Relaxed structures from a DFT study of these cases:
- an As vacancy with added H near the interface of Al2O3 on In-terminated InAs(001)
- an As vacancy near the interface of Al2O3 on In-terminated InAs(001)

They can include metastable forms and reference structures, such as a clean host or a free molecule. Learned potentials proposed many of the starting structures, and made any amorphous part.

A periodic cell (Al62As39H3In48O104, charge -2), relaxed in r2SCAN:
256
Lattice="12.2171 0 0 0 12.2171 0 -0.1269 -0.2775 28.9809" pbc="T T T"
In 3.304 5.432 0.019
In 2.677 0.148 0.331
In 6.302 8.759 0.506
In 11.933 9.002 0.533
In 6.156 2.973 0.619
In 8.94 6.131 0.583
In 9.252 11.809 0.636
As 1.367 4.21 1.436
As 4.428 7.331 1.638
As 1.429 10.574 1.801
As 10.719 1.348 1.891
As 4.375 1.488 1.857
As 7.392 10.612 1.982
As 7.526 4.579 2.127
As 10.598 7.422 2.115
In 2.974 8.961 3.241
In 2.818 3.008 3.341
In 0.04 5.799 3.282
In 9.125 2.923 3.399
In 5.877 6.053 3.501
In 9.014 9.052 3.455
In -0.007 12.076 3.47
In 5.867 12.157 3.452
As 1.453 7.453 4.822
As 7.504 1.426 4.895
As 10.67 4.418 4.912
As 4.353 4.466 4.934
As 4.408 10.508 4.883
As 10.58 10.579 4.93
As 1.445 1.438 4.963
As 7.471 7.555 4.966
In 5.938 2.942 6.444
In 9.058 5.973 6.396
In 12.1 8.974 6.407
In 12.091 2.896 6.526
In 2.894 6.004 6.514
In 5.978 9.084 6.498
In 2.946 12.075 6.464
In 9.028 12.108 6.463
As 7.489 4.483 7.917
As 1.378 10.554 7.929
As 4.433 1.41 7.998
As 10.524 1.402 8.009
As 1.367 4.463 8.024
As 4.475 7.519 7.987
As 10.545 7.489 7.962
As 7.491 10.615 8.01
In 8.96 2.963 9.514
In 5.984 5.973 9.54
In 9.024 9.047 9.525
In 2.957 9.086 9.473
In 12.09 12.079 9.524
In 5.999 -0.048 9.585
In 2.848 2.9 9.582
In 11.995 5.928 9.573
As 1.443 7.485 10.891
As 4.471 4.397 11.044
As 10.537 10.585 11.026
As 4.399 10.66 11.035
As 7.539 1.443 11.11
As 1.173 1.525 11.114
As 10.454 4.412 11.109
As 7.479 7.529 11.061
In -0.011 9.061 12.387
In 2.811 0.018 12.499
In 2.858 5.928 12.483
In 8.912 5.922 12.649
In 5.962 9.126 12.558
In 9.443 0.251 12.687
In 6.043 2.978 12.685
In 11.373 2.571 12.92
As 10.758 7.45 13.833
As 1.268 4.299 13.896
As 7.605 10.777 13.876
As 4.258 7.593 13.957
As 1.189 10.79 13.983
As 4.422 1.347 14.155
As 7.541 4.399 14.367
In 9.233 9.169 15.118
H 7.456 2.032 15.38
In 3.116 3.252 15.415
In 2.8 9.385 15.406
In 0.03 5.995 15.454
In 5.743 5.986 15.478
In 5.85 11.775 15.621
H 8.247 7.72 15.664
In 11.49 11.843 15.738
In 10.554 2.977 15.91
O 7.095 1.355 15.964
O 11.033 9.737 16.216
O 4.649 10.049 16.151
O 3.999 4.964 16.378
O 10.888 5.039 16.745
O 6.315 7.52 16.86
O 1.374 6.648 16.997
Al 5.056 8.684 17.224
O 8.287 9.78 17.225
O 1.035 0.117 17.294
O 2.397 2.651 17.322
O 8.979 2.602 17.36
O 3.683 7.626 17.401
O 1.796 9.653 17.449
Al 3.032 5.981 17.456
Al 7.923 8.035 17.478
O 9.738 7.666 17.611
Al 7.342 1.33 17.702
O 6.107 0.013 17.843
O 11.496 2.169 17.81
O 8.179 5.29 17.818
Al 9.801 5.92 17.781
Al 10.79 9.105 17.809
Al 0.956 1.732 17.92
Al 1.47 8.068 18.091
Al 1.856 11.192 18.331
O 8.726 0.418 18.398
Al 8.244 3.722 18.513
Al 8.702 10.9 18.48
O 5.652 9.59 18.587
Al 9.998 1.739 18.717
O 6.767 2.729 18.683
O 10.465 10.596 18.761
O 3.446 11.548 18.846
Al 2.957 3.166 18.937
O 2.634 4.913 18.939
O 12.058 8.403 18.857
Al 5.121 11.239 18.912
O 7.531 7.709 19.227
O 5.549 5.102 19.36
O 10.018 5.82 19.53
O 2.264 7.431 19.512
O 1.616 2.157 19.59
O 9.24 3.015 19.841
Al 6.397 6.488 19.835
O 8.068 10.197 19.924
O 0.823 11.495 19.885
O 4.249 2.634 20.04
Al 5.815 3.512 19.963
Al 6.587 9.142 20.131
Al 11.233 11.455 20.104
O 10.695 0.909 20.226
Al 1.958 5.766 20.416
O 0.206 6.139 20.403
O 5.3 7.799 20.382
Al 11.715 7.825 20.524
Al 3.586 7.913 20.549
O 11.566 3.358 20.573
Al 11.128 4.997 20.585
O 5.593 10.84 20.708
Al 9.108 6.572 20.906
Al 0.904 2.816 21.05
O 9.949 8.113 20.962
O 7.48 6.045 21.206
O 3.065 9.45 21.23
Al 1.562 -0.041 21.393
Al 10.138 2.362 21.356
Al 8.949 9.71 21.4
O 6.654 3.574 21.497
O 3.174 6.489 21.518
O 10.627 10.524 21.497
O 3.319 0.125 21.591
Al 4.259 1.693 21.635
O 1.759 4.262 21.557
O 5.949 1.145 21.72
O 0.351 8.316 21.934
O 7.409 8.756 21.894
Al 4.15 10.72 21.852
O 10.095 5.415 21.96
O 0.852 1.415 22.107
Al 6.645 11.807 22.241
O 8.815 1.594 22.259
O 8.29 11.126 22.344
O 0.878 10.955 22.447
Al 1.728 9.372 22.473
Al 7.049 5.063 22.638
Al 7.174 2.302 22.677
O 3.698 2.761 22.874
O 11.007 2.991 23.012
O 5.296 5.116 23.039
Al 4.095 6.397 22.979
Al 11.459 10.757 23.063
O 5.393 10.965 23.138
O 4.91 7.878 23.256
Al 6.633 8.091 23.345
Al 9.021 0.168 23.421
Al 1.664 4.567 23.356
O 0.278 5.618 23.423
O 10.892 0.209 23.482
O 8.134 3.906 23.455
Al 10.759 4.963 23.597
O 3.022 10.414 23.58
Al 12.111 1.69 23.66
O 7.247 0.583 23.804
Al 0.119 7.482 23.792
O 1.853 8.239 23.783
Al 4.705 3.686 23.931
O 7.349 6.522 23.888
O 2.945 5.593 24.093
O 6.113 2.679 24.207
O 11.544 9.385 24.16
O 1.144 3.156 24.285
O 10.597 6.739 24.256
Al 4.275 11.303 24.409
O 6.659 9.019 24.93
O 8.993 11.299 24.933
O 4.445 0.65 25.08
Al 8.364 3.595 25.146
Al 2.655 9.193 25.055
O 0.631 0.922 25.247
Al 6.46 1.242 25.313
O 10.048 4.242 25.267
Al 7.529 10.444 25.489
O 4.456 4.382 25.59
Al 7.273 6.327 25.68
O 0.486 7.598 25.677
O 4.272 10.133 25.724
Al 3.621 5.999 25.787
O 3.503 7.813 25.818
O 8.168 1.999 25.906
Al 1.352 2.471 25.89
Al 12.001 9.279 25.895
Al 10.404 6.881 25.975
Al 5.185 8.434 26.039
O 1.458 10.196 25.991
O 7.24 4.575 26.147
O 5.646 6.731 26.232
O 6.465 11.693 26.18
O 8.686 7.063 26.417
O 11.403 10.91 26.444
Al 0.687 11.795 26.421
Al 9.717 11.155 26.555
Al 4.099 1.31 26.676
O 5.655 2.136 26.785
O 2.755 2.292 26.824
Al 5.66 3.92 26.76
Al 10.914 4.064 26.819
O 10.689 8.417 26.847
O 8.424 9.958 26.921
O 0.193 3.162 26.99
O 11.454 5.737 26.961
O 2.389 5.686 27.067
Al 0.83 6.623 27.118
Al 5.149 10.91 27.09
Al 8.727 1.778 27.607
O 5.562 9.301 27.638
O 9.505 0.203 27.701
Al 9.089 8.554 27.731
O 4.066 -0.133 27.764
O 10.063 2.908 27.854
O 0.944 0.357 28.01
H 9.252 5.099 28.093
O 5.052 4.248 28.388
O 0.93 7.578 28.529
In 11.96 2.082 28.807
O 7.584 1.613 28.88
O 7.982 7.697 28.865
O 10.011 9.706 28.941

A periodic cell (Al62As39H3In48O104, charge -2), relaxed in r2SCAN:
256
Lattice="12.2171 0 0 0 12.2171 0 -0.1269 -0.2775 28.9809" pbc="T T T"
In 3.294 5.454 0.008
In 2.692 0.176 0.321
In 6.289 8.772 0.526
In 11.935 9.009 0.495
In 6.157 3.015 0.637
In 8.923 6.138 0.577
In 9.253 11.818 0.652
As 1.366 4.229 1.438
As 4.408 7.344 1.637
As 1.419 10.594 1.776
As 10.712 1.363 1.901
As 4.376 1.514 1.859
As 7.377 10.634 1.986
As 10.596 7.435 2.089
As 7.518 4.608 2.153
In 2.947 8.98 3.227
In 2.811 3.027 3.34
In 0.023 5.814 3.277
In 9.12 2.939 3.402
In 9.007 9.062 3.434
In 5.849 6.072 3.506
In 12.193 12.078 3.46
In 5.85 12.17 3.457
As 1.434 7.473 4.814
As 7.499 1.435 4.886
As 1.414 1.46 4.944
As 10.65 4.448 4.916
As 4.336 4.483 4.942
As 4.378 10.521 4.877
As 10.56 10.59 4.921
As 7.449 7.581 4.951
In 5.933 2.947 6.426
In 9.028 6.008 6.392
In 12.07 8.982 6.396
In 2.897 12.09 6.439
In 12.081 2.926 6.518
In 2.869 6.026 6.509
In 5.947 9.093 6.489
In 9.012 12.12 6.458
As 4.383 1.434 7.949
As 7.477 4.489 7.901
As 1.34 10.565 7.92
As 10.52 1.418 7.996
As 1.336 4.504 8.027
As 4.449 7.533 7.992
As 10.507 7.528 7.963
As 7.457 10.631 7.996
In 5.892 -0.066 9.514
In 9.004 3.017 9.497
In 5.955 5.954 9.523
In 2.91 9.098 9.466
In 8.974 9.072 9.529
In 12.087 12.115 9.522
In 2.841 2.936 9.553
In 11.932 5.947 9.571
As 1.361 7.538 10.893
As 7.376 1.544 10.955
As 7.465 7.493 11.035
As 4.359 10.645 11.046
As 10.48 10.657 11.034
As 1.213 1.537 11.094
As 4.421 4.43 11.064
As 10.496 4.393 11.148
In 12.13 9.1 12.428
In 2.841 0.069 12.527
In 8.906 0.072 12.487
In 2.775 5.96 12.477
In 5.824 8.958 12.506
In 6.037 3.038 12.719
In 8.919 5.916 12.653
In 11.581 2.582 13
As 7.441 10.528 13.838
As 10.791 7.41 13.87
As 1.327 4.296 13.953
As 4.165 7.561 14.004
As 1.15 10.86 13.985
As 4.494 1.359 14.196
As 7.57 4.401 14.389
In 9.359 1.133 15.077
In 9.281 9.156 15.109
In 2.776 9.438 15.402
In 3.179 3.25 15.459
In 0.007 5.87 15.537
In 5.769 6 15.486
In 5.923 11.763 15.626
H 8.269 7.755 15.704
In 11.7 11.872 15.929
O 7.425 1.105 16.006
O 11.054 9.811 16.243
O 4.618 10.087 16.18
O 4.057 4.957 16.417
O 10.876 5.091 16.835
O 6.323 7.578 16.825
H 10.025 3.457 16.917
O 1.404 6.6 17.021
O 1.233 0.069 17.243
Al 5.039 8.701 17.221
O 8.253 9.895 17.205
O 9.348 2.811 17.251
O 2.509 2.615 17.369
O 3.703 7.613 17.433
O 1.776 9.611 17.442
Al 3.065 5.968 17.477
Al 7.907 8.142 17.47
O 9.715 7.77 17.631
Al 7.221 1.211 17.735
O 8.18 5.329 17.831
Al 9.789 6.015 17.772
Al 10.818 9.15 17.83
O 5.976 0.024 17.941
O 11.636 1.864 17.92
Al 1.094 1.666 17.973
Al 1.476 8.022 18.096
O 8.739 0.521 18.389
Al 8.338 3.739 18.443
Al 1.866 11.114 18.37
Al 8.721 10.973 18.485
O 6.876 2.732 18.601
O 5.659 9.579 18.595
Al 10.117 1.748 18.73
O 10.478 10.655 18.761
O 12.068 8.41 18.863
Al 3.053 3.167 18.971
O 2.695 4.902 18.97
Al 5.079 11.182 18.988
O 3.41 11.446 18.977
O 7.533 7.742 19.21
O 5.624 5.064 19.375
O 10.053 5.879 19.505
O 2.275 7.426 19.527
O 1.737 2.143 19.653
O 9.283 3.026 19.799
Al 6.432 6.485 19.819
O 8.07 10.24 19.916
O 0.81 11.519 19.877
O 4.375 2.607 20.027
Al 5.943 3.489 19.969
Al 6.597 9.133 20.136
Al 11.231 11.483 20.138
O 10.645 0.903 20.316
Al 1.981 5.75 20.428
O 0.239 6.121 20.368
O 5.314 7.776 20.373
O 11.606 3.346 20.543
Al 11.154 4.988 20.527
Al 11.706 7.789 20.511
Al 3.603 7.897 20.555
O 5.582 10.771 20.758
Al 9.14 6.582 20.886
O 9.941 8.14 20.939
Al 0.937 2.816 21.07
O 7.513 6.072 21.198
O 3.046 9.414 21.257
Al 1.579 -0.049 21.398
Al 10.153 2.373 21.372
Al 8.963 9.718 21.388
O 6.785 3.549 21.528
O 3.197 6.472 21.515
O 10.638 10.518 21.501
O 3.339 0.094 21.611
O 5.994 1.065 21.636
Al 4.3 1.636 21.589
O 1.779 4.262 21.604
O 10.153 5.46 21.891
O 0.315 8.277 21.938
O 7.397 8.797 21.892
Al 4.123 10.662 21.924
O 0.872 1.404 22.119
Al 6.643 11.708 22.213
O 8.82 1.65 22.326
O 8.32 11.14 22.339
O 0.879 10.933 22.438
Al 1.682 9.328 22.458
Al 7.131 2.158 22.599
Al 7.142 5.119 22.661
O 3.882 2.691 22.874
O 11.007 2.972 22.983
O 5.356 5.128 22.999
Al 4.123 6.384 22.966
Al 11.455 10.757 23.07
O 4.882 7.904 23.22
O 5.404 10.935 23.17
Al 6.599 8.146 23.346
Al 9.023 0.178 23.438
Al 1.595 4.623 23.391
O 10.892 0.205 23.49
O 8.474 4.29 23.509
O 0.191 5.621 23.454
Al 10.517 4.933 23.601
O 3.041 10.431 23.595
Al -0.102 1.699 23.661
O 7.209 0.56 23.78
Al 0.049 7.449 23.796
O 1.799 8.261 23.812
Al 4.826 3.693 23.903
O 7.308 6.609 23.903
O 2.946 5.613 24.079
O 6.37 2.808 24.169
O 11.5 9.382 24.163
O 1.162 3.157 24.28
O 10.495 6.725 24.279
Al 4.295 11.335 24.433
O 6.624 9.057 24.944
O 8.975 11.329 24.95
O 4.517 0.707 25.045
Al 2.651 9.219 25.044
Al 8.367 3.618 25.123
O 0.634 0.929 25.249
Al 6.524 1.265 25.321
O 10.091 4.163 25.345
O 4.51 4.402 25.542
Al 7.52 10.461 25.507
Al 7.282 6.367 25.684
O 0.411 7.569 25.674
Al 3.631 6.015 25.763
O 3.505 7.838 25.801
O 4.257 10.179 25.759
O 8.209 2.005 25.9
Al 1.361 2.481 25.89
Al 11.982 9.281 25.892
Al 10.415 6.883 26.007
O 1.438 10.193 25.987
O 7.258 4.61 26.144
Al 5.175 8.46 26.069
O 6.478 11.722 26.203
O 5.645 6.755 26.253
O 11.392 10.92 26.443
Al 0.679 11.8 26.419
O 8.688 7.087 26.454
Al 4.139 1.352 26.649
Al 9.708 11.17 26.569
O 5.689 2.191 26.73
O 2.784 2.314 26.795
Al 5.684 3.973 26.762
Al 10.945 4.051 26.866
O 10.692 8.429 26.888
O 8.422 9.965 26.925
O 0.233 3.165 27.025
O 2.398 5.694 27.042
O 11.445 5.737 27.024
Al 0.826 6.618 27.116
Al 5.162 10.942 27.113
Al 8.748 1.804 27.618
O 9.491 0.212 27.718
Al 9.077 8.56 27.745
O 5.557 9.328 27.66
O 4.093 -0.074 27.759
O 10.101 2.901 27.918
O 0.955 0.363 28.004
H 9.177 5.068 28.095
O 5.044 4.269 28.38
O 0.96 7.593 28.513
In 11.981 2.078 28.832
O 7.567 1.667 28.858
O 7.969 7.716 28.89
O 9.999 9.721 28.957

A periodic cell (Al62As39H3In48O104, charge -1, net moment 1 μB), relaxed in r2SCAN:
256
Lattice="12.2171 0 0 0 12.2171 0 -0.1269 -0.2775 28.9809" pbc="T T T"
In 3.288 5.433 0.012
In 2.663 0.154 0.333
In 6.287 8.766 0.514
In 11.916 9.011 0.531
In 6.141 2.969 0.606
In 8.924 6.135 0.581
In 9.226 11.825 0.637
As 1.358 4.207 1.437
As 4.417 7.325 1.638
As 1.421 10.57 1.8
As 10.707 1.348 1.896
As 4.369 1.485 1.859
As 7.386 10.61 1.994
As 7.516 4.569 2.118
As 10.59 7.419 2.111
In 2.963 8.951 3.236
In 2.811 3.003 3.337
In 0.032 5.793 3.274
In 9.113 2.918 3.396
In 5.868 6.041 3.493
In 9.011 9.045 3.453
In 12.197 12.064 3.465
In 5.857 12.153 3.454
As 1.451 7.436 4.825
As 7.5 1.416 4.902
As 10.666 4.407 4.91
As 4.349 4.454 4.938
As 4.403 10.493 4.88
As 10.582 10.56 4.939
As 1.436 1.426 4.956
As 7.468 7.54 4.959
In 5.932 2.929 6.444
In 9.054 5.959 6.382
In 12.102 8.947 6.409
In 2.933 12.057 6.446
In 12.083 2.877 6.516
In 2.888 5.984 6.518
In 5.974 9.065 6.486
In 9.025 12.09 6.458
As 7.487 4.476 7.915
As 1.387 10.53 7.931
As 4.414 1.389 7.988
As 10.527 1.38 8.011
As 1.365 4.427 8.03
As 10.557 7.445 7.967
As 4.475 7.504 7.987
As 7.495 10.586 8.006
In 5.975 -0.082 9.546
In 8.963 2.951 9.491
In 5.979 5.959 9.535
In 9.032 9.007 9.499
In 2.968 9.068 9.476
In 12.102 12.054 9.509
In 2.842 2.866 9.59
In 11.996 5.874 9.586
As 1.455 7.447 10.88
As 4.473 4.369 11.035
As 10.547 10.547 11.003
As 1.174 1.471 11.144
As 7.482 1.452 11.054
As 10.448 4.354 11.145
As 7.5 7.502 11.055
As 4.417 10.636 11.052
In -0.028 8.996 12.358
In 2.854 0.011 12.52
In 9.353 0.219 12.534
In 2.869 5.893 12.476
In 6.022 9.125 12.549
In 6.044 2.981 12.69
In 8.895 5.882 12.653
In 11.318 2.437 12.908
As 10.764 7.402 13.823
As 1.253 4.266 13.88
As 4.338 7.541 13.911
As 7.637 10.802 13.909
As 1.367 10.58 13.969
As 4.411 1.382 14.178
As 7.55 4.372 14.392
In 9.274 9.144 15.067
H 7.458 2.051 15.366
In 3.102 3.305 15.44
In 0.052 5.974 15.447
In 5.745 5.962 15.516
In 2.894 9.151 15.542
H 8.213 7.789 15.629
In 5.822 11.821 15.608
In 11.898 11.636 15.745
O 7.147 1.343 15.943
In 10.54 2.988 15.899
O 4.733 10.034 16.122
O 11.074 9.729 16.216
O 3.969 5.011 16.418
O 10.968 4.974 16.771
O 6.397 7.477 16.913
O 1.366 6.728 16.976
O 3.766 7.687 17.234
Al 5.184 8.704 17.208
O 1.113 0.096 17.313
O 2.393 2.648 17.324
O 8.989 2.604 17.365
O 8.575 9.679 17.363
Al 3.023 6.078 17.495
O 9.796 7.563 17.521
Al 8.009 7.949 17.519
O 1.764 9.643 17.496
Al 7.352 1.347 17.688
O 6.12 0.031 17.825
O 11.49 2.074 17.763
O 8.217 5.277 17.795
Al 9.86 5.85 17.783
Al 10.612 9.152 17.802
Al 0.965 1.724 17.928
Al 1.288 8.096 18.125
O 8.718 0.439 18.413
Al 1.896 11.165 18.39
Al 8.244 3.72 18.518
O 5.806 9.618 18.547
Al 8.746 10.938 18.555
Al 10.004 1.74 18.73
O 6.761 2.741 18.667
O 10.513 10.683 18.777
O 3.5 11.493 18.845
Al 2.948 3.188 18.932
O 2.614 4.931 18.93
O 11.93 8.44 18.881
Al 5.178 11.234 18.912
O 5.549 5.112 19.337
O 7.615 7.672 19.284
O 2.309 7.424 19.391
O 10.02 5.832 19.538
O 1.603 2.179 19.588
O 9.234 3.016 19.843
Al 6.388 6.493 19.838
O 0.856 11.524 19.912
O 4.243 2.645 20.028
Al 5.809 3.521 19.953
O 8.091 10.217 19.967
Al 11.265 11.487 20.143
O 10.712 0.938 20.248
Al 6.617 9.154 20.156
O 5.288 7.829 20.299
Al 1.943 5.773 20.406
O 0.203 6.19 20.397
Al 3.573 7.939 20.507
O 11.559 3.397 20.56
Al 11.129 5.04 20.62
Al 11.66 7.859 20.553
O 5.599 10.815 20.703
Al 9.055 6.603 20.867
O 9.917 8.133 20.996
Al 0.889 2.837 21.05
O 7.444 6.05 21.221
O 3.044 9.463 21.204
Al 1.574 -0.017 21.434
Al 10.132 2.387 21.367
Al 8.956 9.724 21.447
O 6.639 3.58 21.491
O 3.15 6.53 21.483
O 10.633 10.544 21.517
O 3.33 0.129 21.586
Al 4.265 1.7 21.626
O 1.742 4.288 21.555
O 5.953 1.144 21.707
Al 4.153 10.715 21.848
O 0.343 8.352 21.927
O 7.396 8.764 21.903
O 10.065 5.454 21.964
O 0.851 1.442 22.117
O 8.81 1.605 22.264
Al 6.652 11.823 22.267
O 8.292 11.131 22.38
Al 1.723 9.39 22.472
O 0.876 10.98 22.473
Al 7.025 5.072 22.65
Al 7.168 2.315 22.675
O 3.686 2.763 22.858
O 10.999 3.013 23.002
O 5.264 5.127 23.021
Al 4.068 6.415 22.956
Al 11.456 10.78 23.089
O 5.392 10.975 23.136
O 4.897 7.894 23.193
Al 9.018 0.19 23.443
Al 1.633 4.594 23.357
O 0.25 5.647 23.408
Al 6.613 8.098 23.352
O 10.887 0.232 23.499
O 8.118 3.915 23.455
Al 10.728 5 23.601
O 3.031 10.414 23.561
Al 12.103 1.717 23.669
O 7.239 0.601 23.808
Al 0.102 7.508 23.805
O 1.838 8.254 23.78
Al 4.684 3.694 23.918
O 7.319 6.528 23.899
O 2.922 5.616 24.076
O 6.094 2.691 24.199
O 11.533 9.395 24.168
O 1.125 3.184 24.291
O 10.579 6.765 24.268
Al 4.271 11.312 24.407
O 6.636 9.028 24.934
O 8.982 11.314 24.948
O 4.427 0.662 25.075
Al 8.349 3.609 25.149
Al 2.644 9.206 25.053
O 0.626 0.944 25.25
Al 6.444 1.258 25.314
O 10.031 4.26 25.266
Al 7.515 10.453 25.496
O 4.439 4.399 25.575
Al 7.256 6.34 25.693
O 0.48 7.616 25.683
O 4.255 10.146 25.727
Al 3.602 6.011 25.776
O 3.498 7.824 25.8
O 8.153 2.011 25.906
Al 1.338 2.495 25.897
Al 11.993 9.293 25.905
Al 10.384 6.897 25.986
O 1.449 10.215 25.983
O 7.222 4.586 26.148
Al 5.171 8.448 26.061
O 6.447 11.704 26.176
O 5.632 6.745 26.25
O 8.669 7.079 26.425
O 11.396 10.925 26.447
Al 0.678 11.814 26.421
Al 9.708 11.159 26.569
Al 4.08 1.325 26.671
O 5.638 2.15 26.78
O 2.746 2.32 26.824
Al 5.638 3.935 26.753
Al 10.895 4.079 26.824
O 10.676 8.433 26.855
O 8.406 9.968 26.929
O 0.174 3.176 26.996
O 11.439 5.751 26.962
O 2.375 5.698 27.06
Al 0.816 6.635 27.121
Al 5.131 10.927 27.092
Al 8.713 1.784 27.606
O 9.501 0.214 27.706
Al 9.073 8.566 27.742
O 5.542 9.319 27.65
O 4.046 -0.115 27.762
O 10.044 2.92 27.856
O 0.934 0.372 28.012
H 9.235 5.112 28.085
O 5.033 4.252 28.384
O 0.919 7.59 28.531
In 11.939 2.087 28.807
O 7.568 1.599 28.876
O 7.968 7.705 28.875
O 9.995 9.72 28.946
